Calculated properties

MgCoGa (Pmmm); r2SCAN; absolute value of the nuclear quadrupole coupling constant of cobalt 22.0 MHz; highest nuclear quadrupole resonance frequency of cobalt 4.72 MHz; V_zz at the Ga nucleus -12.7 ×10²¹ V/m²; EFG asymmetry parameter η at the Ga site 0.97; absolute value of the nuclear quadrupole coupling constant of gallium 52.5 MHz; highest nuclear quadrupole resonance frequency of gallium 30.1 MHz
Co2 Pd1 (I4/mmm, No. 139); r2SCAN; worst-axis resistivity scaling figure of merit ρ_0 × λ 8.64 ×10⁻¹⁶ Ω m²; spin polarisation of the current 36 %
Ag1 Cu2 Pd1 (Fm-3m, No. 225); r2SCAN; unscreened plasma energy of the conduction electrons 6.71 eV; Q_LSP (−ε′/ε″) at 633 nm 0.62; solar absorptance at zero transmittance 29 %; VLT (10 nm film) 32 %; avg. Im ε_inter for λ from 800 to 2500 nm 24
CsMgAcF6 (Imma); r2SCAN shifted to the HSE06 gap; refractive index for 589 nm light polarised parallel to the a-axis 1.50; real part of the refractive index for E ∥ b at 589 nm 1.49; refractive index for 589 nm light polarised parallel to the c-axis 1.48